Q: What does transition-state theory on rev-vdW-DF2//r²SCAN+rVV10 give for the reaction N-H* + Ru(EtCp)(dmpd) → N-Ru(EtCp)* + Hdmpd (first ligand exchange; dmpd = 2,4-dimethylpentadienyl) on β-Si3N4(0001) with 6.0 NH2 and 6.0 NH per nm² (1.50 nm² cell) (remark: r2SCAN+rVV10 missed its lab check on barriers; the products lie above the transition state)?
A: The lg(k/s⁻¹), adsorbed state → TS, at 100 °C is -10.0, the lg(k/s⁻¹), adsorbed state → TS, at 200 °C is -5.1, the lg(k/s⁻¹), adsorbed state → TS, at 300 °C is -2.0 and the lg(k/s⁻¹), adsorbed state → TS, at 400 °C is 0.2.